Calculated properties

The reaction HfCp(NMe2)3 → C11H22HfN3* + H* (by C-H scission; HfCp(NMe2)3 = (cyclopentadienyl)tris(dimethylamido)hafnium) at a full inhibitor layer of butanethiol (bound by BuSH → C4H9S* + ½ H2; 5.7 per nm²), less one molecule per cell, on bare Ru(0001) (1.57 nm² cell) was studied in rev-vdW-DF2//r2SCAN+rVV10 (remark: not checked against measurements; a product has no bond to the surface, and might desorb), where its energy of the adsorbed products relative to the separated reactants equals 0.55 eV.

Within optB88-vdW//rev-vdW-DF2, the elementary step ScI3* + AlCl2* → AlCl2I* + ScI2* on Al/Sc-terminated Al3Sc(111) (remark: this method puts whole depositions too far uphill) is found to have a ΔE_r (each adsorbed species calculated separately) of 0.81 eV.